When O_{N} in beta-silicon nitride (3-coordinate N site, mean N–Si bond length 1.73 Å, spin-only moments 0 μB (charge +1) and 1 μB (charge 0)) is calculated with HSE06 (remark: one charge is never the lowest (negative U); one vibration describes it poorly; from an extrapolated curve; such values missed their lab check), the Huang–Rhys factor on the q = 0 potential energy surface, starting from the q = +1 structure is 63.
When Ge_{Si} in α-quartz silicon dioxide [#154] (spin-polarized, total moment 0 μB at charge state 0 and 1 μB at charge state -1) is calculated with HSE06 (remark: the same atoms are lower as another defect; one vibration describes it poorly; from an extrapolated curve; such values missed their lab check), the Huang–Rhys factor on the q = -1 potential energy surface, starting from the q = 0 structure is 65.
We ran HSE06 on Te_{O} in m-hafnia (4-coordinate O site, mean O–Hf bond length 2.20 Å, spin-only moments 0 μB (charge +6) and 1 μB (charge +5)) (remark: it has rearranged away from the named sites; one charge is never the lowest (negative U); an unsure charge correction; one vibration describes it poorly; such values missed their lab check) and found that its Huang–Rhys factor on the q = +6 potential energy surface, starting from the q = +5 structure is 32, its effective vibrational quantum ħΩ at charge +6 along the generalized coordinate Q between charge states +6 and +5 is 48 meV, its Huang–Rhys factor on the q = +5 potential energy surface, starting from the q = +6 structure is 66, its effective vibrational quantum ħΩ at charge +5 along the generalized coordinate Q between charge states +6 and +5 is 32 meV and its luminescence band width at 0 K for capture of an electron by the defect with charge +6 is 0.44 eV.